{"compound": "polar o-HfO2 with 6.25% of the cations replaced by La and 1.56% of the O sites left vacant as compensation", "system": "(111) layer strained biaxially by +1%, random alloy modelled by a single Hf30La2O63 SQS, no domain walls, long axis as 1 and polarization direction as 3, fluorite taken as the nonpolar reference", "method": "GGA-PBEsol", "remark": "not checked against measurements", "elastic constant C44 [GPa]": 82, "elastic constant C55 [GPa]": 71, "elastic constant C66 [GPa]": 106}
{"compound": "MoO2* → MoO* + O* on Mo(110) precovered with 10.7 O/nm²", "system": "1.12 nm² of surface per periodic cell", "method": "harmonic transition-state theory on optB88-vdW//rev-vdW-DF2", "remark": "the same calculation in rev-vdW-DF2 missed its lab check on clean surfaces' barriers; the layer rearranges into a higher form than its reference, and a lower one may exist; an adsorbed state may be short-lived; the layer has a lower arrangement that the search missed; the barrier may be too high, as the path starts above the reactants' lowest state; the saddle has no imaginary mode on a rigid slab; the barrier may be too low, as DFT didn't follow the whole path", "log10 of the backward rate constant in s⁻¹ (300 °C, per site at unit coverages)": 0.0}
{"compound": "surface obtained from bare a-InGaZnO4 by exchanging 6.0 O per nm² for 2 Cl apiece", "system": "reaction O(surface) + Cl2(g) → 2 Cl(surface) + 1/2 O2(g), simulation cell with a 1.16 nm² cross-section parallel to the surface", "method": "rev-vdW-DF2//r2SCAN+rVV10", "remark": "not checked against measurements; a rebuilt layer, which a real surface needn't reach; one patch of a glass that a learned potential made", "mean reaction energy (from zero up to this coverage) [eV]": -1.17}
{"compound": "crystalline silicon (Fd-3m) doped to 1.5×10²¹ cm⁻³ with substitutional germanium (3.12 atomic percent)", "system": "periodically repeated neutral dopants, lattice constants fixed at the undoped r2SCAN values, no SOC", "method": "HSE06 on r2SCAN geometries", "remark": "not checked against measurements", "band velocity relative to the undoped band's (corrected for the array's band folding, conduction band, at the level that one electron per dopant would reach)": 1, "spectral weight kept by the unfolded band (conduction band, at the level that one electron per dopant would reach) [%]": 99, "share of the band on Ge (conduction band, at the level that one electron per dopant would reach) [%]": 3.9, "share of the band on the replaced atom before doping (conduction band, at the level that one electron per dopant would reach) [%]": 3.1}
{"compound": "otherwise clean silicon(001)-2×1 with one carbon atom in the nearest like top site not bonded to the site", "system": "reaction SiH2Cl* → SiHCl* + H* (decomposition of an adsorbed fragment; the group's H moves to a surface Si atom that is three or more bonds from its site, and its Si atom bonds to a surface C atom that is two bonds from its site) at the two atoms of one dimer (Si-SiH2Cl and Si-Cl), cell cross-section 2.36 nm² parallel to the surface", "method": "transition-state theory on RPBE//r2SCAN+rVV10", "remark": "r2SCAN+rVV10 missed its lab check on barriers; a lower path may exist; the reference surface relaxed to a lower form", "log10 of the rate constant of crossing the barrier in s⁻¹ (400 °C)": 1.6, "log10 of the rate constant of crossing the barrier in s⁻¹ (600 °C)": 4.1, "log10 of the rate constant of crossing the barrier in s⁻¹ (800 °C)": 5.7, "log10 of the rate constant of crossing the barrier in s⁻¹ (1000 °C)": 6.8}
{"compound": "HfI4(ads) on dehydrated amorphous SiO2, 1.4 free OH per 100 Å², strained Si exposed", "system": "undissociated, 0.69 molecules/nm²", "method": "RPBE-D3//r2SCAN+rVV10", "remark": "the same calculation in r2SCAN+rVV10 missed its lab check; one small patch, and a learned potential made the glass; the surface is metastable, as it has a lower form; at best metastable, as a reacted form is lower in r2SCAN+rVV10", "adsorption energy (negative if bound) [eV]": -0.93}
{"compound": "bilayer of a-HfO2 on top of a-InGaZnO4", "system": "O atom (bonded to 1 Al at 1.82 Å, 1 Ga at 1.90 Å and 1 In at 2.27 Å; bonded to the added Al; 6.5 Å into the amorphous InGaZnO4 from the interface) at Al on Ga's site with added H (charge +1; 6.1 Å into the amorphous InGaZnO4 from the interface) in a stack", "method": "HSE06 ΔSCF", "remark": "atoms' shifts narrowly missed their lab check; one small model of the interface", "core-level O 1s binding-energy shift (relative to the mean line inside the amorphous InGaZnO4 without the defect) [eV]": 1.27}
{"compound": "amorphous In-Ga-Zn-O (In:Ga:Zn = 1:2:1)", "system": "O atom (bonded to 1 In and 2 Zn; 2.78 Å from the defect) at an O vacancy (charge 0; the missing O was bonded to 1 Ga and 3 Zn; nearest metals Zn at 1.5 Å, Zn at 1.6 Å, Zn at 1.6 Å, Ga at 2.7 Å and In at 3.5 Å)", "method": "r2SCAN meta-GGA", "remark": "not checked against measurements; a learned potential made the glass; with the core hole its sign may differ", "initial-state O 1s binding-energy shift (relative to its element's mean in the defect-free film) [eV]": -0.77, "initial-state O 1s binding-energy shift (relative to the same atom without the defect) [eV]": -0.04}
{"compound": "the reaction TiF4* + AlI2* → AlFI2* + TiF3* on Al-terminated Al3Ti(110)", "method": "harmonic transition-state theory on r2SCAN+rVV10//rev-vdW-DF2", "remark": "the same calculation in rev-vdW-DF2 missed its lab check on barriers; may include the slab's own magnetism", "log10 of the backward rate constant in s⁻¹ (300 °C, per site at unit coverages)": 10.2}
{"compound": "amorphous In-Ga mixed oxide with a molar In-to-Ga ratio of 1:1", "system": "O atom (bonded to 4 In; 2.99 Å from the defect) at an O vacancy holding one H (charge +1; as H on metal; the missing O was bonded to 3 In and 1 Ga; nearest metals Ga at 1.8 Å, In at 2.3 Å, In at 2.4 Å, Ga at 3.2 Å and In at 3.3 Å)", "method": "r2SCAN meta-GGA", "remark": "such values missed their lab check; a learned potential made the glass", "quadrupole coupling C_Q of ¹⁷O [MHz]": 4.37, "field-gradient asymmetry η": 0.44}
{"compound": "Cu2O(100) with 5.6 bridging OH per nm² (a model of copper's native oxide) versus amorphous SiO2 with 4.1 OH per nm²", "system": "initial uptake of HfCl4 after the inhibitor aniline (100 Pa; a layer with a one-molecule gap in each cell wherever it stays), precursor at 10 Pa", "method": "transition-state theory on optB88-vdW//r2SCAN+rVV10 (no better than guessing on published processes)", "remark": "r2SCAN+rVV10 missed its lab check on sticking probabilities; first steps on ideal surfaces, not a film's selectivity; one patch of a glass that a learned potential made; the slab has a lower form; this approach missed its lab check on selectivity; uptake on oxidised Cu may be too low", "log10 of the uptake rate on oxidised Cu over that on SiO2 (150 °C)": 0.0, "log10 of the uptake rate on oxidised Cu over that on SiO2 (250 °C)": -0.1, "log10 of the uptake rate on oxidised Cu over that on SiO2 (350 °C)": -0.2}
{"compound": "Pt", "space_group": "Fm-3m", "system": "W on Pt's site next to a vacancy of Pt, in the lowest form on its migration path", "method": "RPBE", "remark": "the same calculation in PBEsol missed its lab check", "lowest principal value of the elastic dipole (positive if it expands the crystal) [eV]": -11.0, "middle principal value of the elastic dipole (positive if it expands the crystal) [eV]": -10.1, "highest principal value of the elastic dipole (positive if it expands the crystal) [eV]": -10.1}
{"compound": "wurtzite AlN co-doped with Ca (25% of cation sites) and Zr (25% of cation sites)", "system": "zero stress, one Al24Ca12Zr12N48 special quasirandom structure (SQS)", "method": "r2SCAN+rVV10", "volume per cation site [Å³]": 26.16, "c/a ratio": 1.497, "mean internal parameter u": 0.4026}
{"compound": "H2_ad → 2 H_ad step on the Si-terminated IrSi(011) slab (bulk cell with b < a < c)", "method": "rev-vdW-DF2", "remark": "this method missed its lab check; the saddle is mainly another motion than the bond's breaking", "activation barrier from the adsorbed reactant [eV]": 0.42, "energy of the transition state relative to the gas-phase reactant [eV]": 0.36}
{"compound": "the aqueous conversion of [WO(O2)2(H2O)2] (distorted pentagonal bipyramidal, singlet, ligand bound by 4 O) to [WO(HO2)(O2)(OH)(H2O)2] (pentagonal bipyramidal, singlet, ligand bound by 3 O, protonated at O)", "system": "balanced by liquid water; ligand, in any protonation state: peroxide", "method": "LC-ωPBE-D3(BJ)/SMD//B3LYP-D4 with no outer waters", "remark": "not checked against measurements", "standard Gibbs energy change at 25 °C [kJ/mol]": 26.5}
{"compound": "[Ta(C5H7O2)(OH)4] dissolved in water", "system": "octahedral, singlet, ligand bound by 2 carbonyl O; ligand, in any protonation state: acetylacetonate", "method": "ωB97M-V/SMD//B3LYP-D4 with 12 explicit outer waters", "total intrinsic atomic orbital charge on the outer waters [e]": 0.01}
{"compound": "sapphire (alumina)", "system": "N–N complex (N_O–N_O), charge -1, spin 1/2, about C1 symmetry, nucleus: O with 4 Al at 1.86 to 1.99 Å, 2.74 Å from the atom with the most spin", "method": "PBEsol on HSE06 geometries", "isotropic ¹⁷O hyperfine coupling a [MHz]": -8.88, "axial ¹⁷O hyperfine coupling b (A∥ = a + 2b) [MHz]": -4.26, "quadrupole coupling eQVzz/h of ¹⁷O [MHz]": 2.23, "net spin on the atom (in its Voronoi cell) [electrons]": 0.027}
{"compound": "clean Ru(0001)", "system": "full inhibitor layer of benzoic acid (bound by PhCOOH → C7H5O2* + ½ H2), 1.57 nm² periodic slab, molecular surface concentration 1.9 nm⁻²", "method": "rev-vdW-DF2//r2SCAN+rVV10", "remark": "r2SCAN+rVV10 missed its lab check on layers' densities and losses", "mean reaction energy per molecule [eV]": -3.10, "reaction energy of putting back the most weakly held molecule [eV]": -3.12}
{"compound": "perovskite SrHfO3 with 1 La for Sr and 1 N for O in 8 formula units", "system": "lowest arrangement found, stress-free, space group Pm, pseudocubic axes a ≤ b ≤ c", "method": "DFT-LDA", "remark": "not checked against measurements; includes local shifts around the defects", "mean polar displacement of Hf along a [Å]": 0.001, "mean polar displacement of Hf along b [Å]": 0.003, "mean polar displacement of Hf along c [Å]": 0.000, "ionic polarization from formal charges [μC/cm²]": 1.4}
{"compound": "formation of the SiFClI⁺/H⁻ ion pair in electron collisions with free SiHFClI molecules", "method": "CCSD(T)//ωB97X-D3(BJ)", "remark": "not checked against measurements", "thermochemical threshold energy at 0 K [eV]": 10.95}
{"compound": "gas-phase electron-impact dissociative ionization e + FeCl(CO)2 → FeCl(CO)⁺ + CO + 2e", "method": "CCSD(T)//ωB97X-D3(BJ)", "remark": "not checked against measurements; a ground state's spin is unsure", "thermochemical threshold energy at 0 K [eV]": 8.82}
{"compound": "gaseous Ir(hfac)", "system": "name: (hexafluoroacetylacetonato)iridium", "method": "ωB97M-V//ωB97X-D3(BJ)", "remark": "not checked against measurements", "vertical ionization energy [eV]": 7.87, "adiabatic ionization energy [eV]": 7.80, "vertical electron affinity [eV]": 1.39}
{"compound": "gas-phase reaction LaCp2(SiMe3) → LaCp2 + SiMe3", "method": "a collision-limit estimate on ωB97M(2)//PBE0-D3(BJ)", "remark": "not checked against measurements", "log10 of an upper bound on the high-pressure rate constant in s⁻¹ (200 °C)": -6.6, "log10 of an upper bound on the high-pressure rate constant in s⁻¹ (300 °C)": -2.2, "log10 of an upper bound on the high-pressure rate constant in s⁻¹ (400 °C)": 0.9}
{"compound": "c-indium oxide", "system": "S replacing O, 1 × 10²⁰ neutral defects per cubic centimeter", "method": "PBEsol (partly with r2SCAN force constants) + T-matrix and Boltzmann transport", "remark": "the same calculation in r2SCAN missed its lab check", "lattice thermal conductivity at 300 K (free paths limited by boundaries to 20 nm) [W/(m K)]": 3.34, "lattice thermal conductivity at 300 K (free paths limited by boundaries to 100 nm) [W/(m K)]": 5.45, "lattice thermal conductivity at 300 K (free paths limited by boundaries to 1000 nm) [W/(m K)]": 9.12}
{"compound": "gaseous BaBr", "system": "name: barium monobromide", "method": "ωB97M-V without VV10//ωB97X-D3(BJ)", "dipole moment [D]": 4.65}
{"compound": "LiCaSn", "space_group": "P-6m2", "system": "r2SCAN structure", "method": "HSE06 hybrid DFT", "mean Fermi velocity [×10⁵ m/s]": 5.17}
{"compound": "amorphous In-Ga-Zn oxide (In:Ga:Zn = 2:1:2)", "system": "In atom (bonded to 5 O; 3.08 Å from the defect) at interstitial H (charge -1; as a hydroxyl; nearest metals Zn at 2.5 Å, In at 2.7 Å, Ga at 2.7 Å, Ga at 2.9 Å and Ga at 3.0 Å)", "method": "r2SCAN meta-GGA", "remark": "not checked against measurements; a learned potential made the glass; it may ionize in a larger cell; metals trap two of the electrons, and in HSE06 such forms are almost never as stable as charge +1; includes a lasting rearrangement of the glass; without the cell's charged background, about 0.2 eV higher per unit of positive charge; with the core hole its sign may differ", "initial-state In 1s binding-energy shift (relative to its element's mean in the defect-free film) [eV]": -0.31, "initial-state In 1s binding-energy shift (relative to the same atom without the defect) [eV]": -0.10}
{"compound": "gas-phase protolysis CoCp(CO)2 + HI → CoI(CO)2 + CpH", "method": "transition-state theory with Eckart tunneling on PW6B95-D3(BJ)//ωB97X-D3(BJ)", "remark": "the same calculation in ωB97M-V missed its lab check on rates; needs a change of spin, so may be far slower", "log10 of the rate constant in cm³ molecule⁻¹ s⁻¹ (100 °C, triplet path, high-pressure limit)": -20.3, "log10 of the rate constant in cm³ molecule⁻¹ s⁻¹ (200 °C, triplet path, high-pressure limit)": -18.6, "log10 of the rate constant in cm³ molecule⁻¹ s⁻¹ (300 °C, triplet path, high-pressure limit)": -17.4, "log10 of the rate constant in cm³ molecule⁻¹ s⁻¹ (400 °C, triplet path, high-pressure limit)": -16.6}
{"compound": "amorphous In-Ga mixed oxide with a molar In-to-Ga ratio of 3:1", "system": "In atom (bonded to 6 O; 2.46 Å from the defect) at interstitial H (charge -1; as H on metal; nearest metals In at 1.8 Å, In at 2.2 Å, In at 2.5 Å, In at 3.0 Å and In at 3.1 Å)", "method": "r2SCAN meta-GGA", "remark": "such values missed their lab check, which had only other elements; a learned potential made the glass; usually not the lowest form at this charge", "quadrupole coupling C_Q of ¹¹⁵In [MHz]": -187, "field-gradient asymmetry η": 0.80}
{"compound": "SiH3 adsorbed on Si-terminated NiSi2(111) precovered with 3.3 (EtCp) per nm²", "system": "1.54 nm² of surface per periodic cell", "method": "RPBE//rev-vdW-DF2", "remark": "the same calculation in rev-vdW-DF2 missed its lab check on clean surfaces; the layer has a lower arrangement that the search missed; the search may have missed a lower arrangement of the layer", "formation energy (against SiH4(g) and H2(g)) [eV]": 0.47}
{"compound": "Si at the Σ3 (112)[1-10] symmetric tilt grain boundary in fcc Ir", "system": "one solute atom per 0.72 nm²", "method": "r2SCAN meta-GGA", "remark": "not checked against measurements", "free-surface segregation energy from a substitutional site in bulk Ir (negative if bound) (solute at its most stable site on either fracture surface) [eV]": -1.82}
{"compound": "the (021) twin boundary in MnP-type NiSi", "method": "r2SCAN + Landauer transport", "remark": "this method missed its lab check on pure metals' clean boundaries", "specific resistance [fΩ m²]": 2.51, "mean electron reflection probability [%]": 58.8, "Landauer conductance per area [×10¹⁵ S/m²]": 0.2342}